We ran PET-OMat-S (machine-learned potential) on Hf2Zr5N7 [C2/m] (+1.2% biaxial strain in the (010) plane) and found that its ΔE vs. the undeformed cell is 4.423 meV/atom and its ⟨σ_∥⟩ (tension positive) is 4.948 GPa. We ran DFT (PBE) on W2MoO9 [#164] (+1% biaxial strain in the (0001) plane) and found that its ΔE vs. the undeformed cell is 2.364 meV/atom and its ⟨σ_∥⟩ (tension positive) is 2.828 GPa.